[PBE] SbAgSn2Bi2 (space group P-6m2): ΔHf = 0.14 eV atom⁻¹
[AM05] TiWN (space group Cm): ΔHf = -1.06 eV atom⁻¹
[PBEsol] CaCu₃Os₄O₁₂ (space group Im3̄) (remark: doubtful: it includes the strain energy of another functional's geometry): ΔHf = -1.05 eV atom⁻¹
[PBEsol] Al₃P₂As (space group Pmm2) (remark: doubtful: it includes the strain energy of another functional's geometry): ΔHf = -0.52 eV atom⁻¹
[MACE-MPA-0 (machine-learned potential)] Ga₂Al₂Sb₃As (space group R3m): ΔHf = -0.20 eV atom⁻¹
[PBE] SrPbMn4O6 (space group Cmmm): ΔHf = -1.54 eV atom⁻¹
[PBE] SmFe4Ge2 (space group Pnnm): ΔHf = -0.30 eV atom⁻¹
[PBE] ZnHfSi₂O₇ (space group C2): ΔHf = -2.68 eV atom⁻¹
[r²SCAN] Ca₃AsI₃ perovskite: ΔHf = -1.78 eV atom⁻¹
[PBEsol] MgCuO₂ (space group Cm) (remark: doubtful: it includes the strain energy of another functional's geometry): ΔHf = -1.51 eV atom⁻¹
[SevenNet-l3i5 (machine-learned potential)] Co₂FeTl (space group Fm3̄m): ΔHf = 0.32 eV atom⁻¹
[r²SCAN] HfWSiGe (space group Pmmm): ΔHf = -0.03 eV atom⁻¹
[PBE+D3(BJ)] Hf2N2ClBr (space group Pmm2): ΔHf = -1.90 eV atom⁻¹
[PBE] TiMoN₂ (space group P6̄m2): ΔHf = -0.97 eV atom⁻¹
[PBEsol] LiMg4As3 (space group P-6m2): ΔHf = -0.37 eV atom⁻¹
[LDA] LaTiO₂Te (space group P4/mmm) (remark: doubtful: it includes the strain energy of another functional's geometry): ΔHf = -2.02 eV atom⁻¹
[PBE+U] GdPt2P2 (space group P4/nmm): ΔHf = -0.94 eV atom⁻¹
[PBEsol+D3] ordered InSe₀.₇₅S₀.₂₅ (space group P3̄m1), P3̄m1 ordered phase, 17% dissimilar pairs (remark: doubtful: it includes the strain energy of another functional's geometry): ΔHf = -0.51 eV atom⁻¹
[PET-OMAD-S+D3(BJ) (machine-learned potential)] Hf₂SiN₄ (space group I4̄2d): ΔHf = -1.59 eV atom⁻¹
[PET-MAD-S 1.6 (machine-learned potential)] Hf₂Ti₃SiCN₃ (space group Imm2): ΔHf = -1.31 eV atom⁻¹
[PET-MAD-S 1.6 (machine-learned potential)] ordered Sc₀.₇₅Al₀.₂₅N (space group P4/mmm): ΔHf = -1.95 eV atom⁻¹
[r²SCAN] sodium stannate (space group Cmcm) (remark: doubtful: it includes the strain energy of another functional's geometry): ΔHf = -1.82 eV atom⁻¹ [measured: Na2SnO3 (phase not stated): formation enthalpy = -276 kcal/mol (298 K)]
[r²SCAN] Sr2ZrTiO6 (space group Pmm2) (remark: doubtful: it includes the strain energy of another functional's geometry): ΔHf = -3.53 eV atom⁻¹
[RPBE] Ca2AuScO4 (space group P4/mmm): ΔHf = -2.06 eV atom⁻¹
[PET-OMat-S (machine-learned potential)] MnCoB₂ (space group Pmn2₁): ΔHf = -0.42 eV atom⁻¹
[LDA] GaAlSb2 (space group R3m) (remark: doubtful: it includes the strain energy of another functional's geometry): ΔHf = -0.13 eV atom⁻¹
[LAK] Mn3SSe2 (space group C2/m) (remark: doubtful: it includes the strain energy of another functional's geometry): ΔHf = -0.92 eV atom⁻¹
[rSCAN] TaNb3Si3Ge (space group Pm) (remark: doubtful: it includes the strain energy of another functional's geometry): ΔHf = -0.34 eV atom⁻¹
[MACE-MPA-0 (machine-learned potential)] ordered Ga₀.₂Al₀.₈P (space group Imm2): ΔHf = -0.59 eV atom⁻¹
[PBEsol] GeSSe (space group C2), C2 order: ΔHf = -0.28 eV atom⁻¹
[AM05] CoPd₂NiGe₄ (space group Pm) (remark: doubtful: it includes the strain energy of another functional's geometry): ΔHf = -0.38 eV atom⁻¹
[PW91] PdFe (space group Pm-3m) (remark: not the ground state; doubtful: it includes the strain energy of another functional's geometry): ΔHf = 0.13 eV atom⁻¹